Simulation summary

YRh2Sn (P63/mmc) / r2SCAN / resistivity times mean free path along worst axis 23.0 ×10⁻¹⁶ Ω m²
Li4MgGa (P6/mmm) / r2SCAN / resistivity times mean free path along worst axis 16.0 ×10⁻¹⁶ Ω m²
FeRhSi (P4/nmm) / r2SCAN / resistivity times mean free path along worst axis 105 ×10⁻¹⁶ Ω m²
Ba2Ir4Sn3Sb (P-4m2) / r2SCAN / resistivity times mean free path along worst axis 103 ×10⁻¹⁶ Ω m²
Y6InGe2Te3 (C2/m) / r2SCAN+rVV10 / resistivity times mean free path along worst axis 76.7 ×10⁻¹⁶ Ω m²
FeNiP (P4/nmm) / r2SCAN / resistivity times mean free path along worst axis 31.8 ×10⁻¹⁶ Ω m² / spin polarisation of current 18 %
PdCu3Zn4 (I4/mmm) / r2SCAN / resistivity times mean free path along worst axis 13.1 ×10⁻¹⁶ Ω m²
SnP (P4/mmm) / r2SCAN / resistivity times mean free path along worst axis 38.8 ×10⁻¹⁶ Ω m²
LuOs2Al10 (Cmcm) / r2SCAN / resistivity times mean free path along worst axis 46.8 ×10⁻¹⁶ Ω m²
BaPd3Si (Imma) / r2SCAN / resistivity times mean free path along worst axis 24.8 ×10⁻¹⁶ Ω m²
Ca2YMg2 (Cmmm) / r2SCAN / resistivity times mean free path along worst axis 19.9 ×10⁻¹⁶ Ω m² / spin polarisation of current -12 %
Nb2Rh3Zn (P4/mmm) / r2SCAN / resistivity times mean free path along worst axis 9.67 ×10⁻¹⁶ Ω m²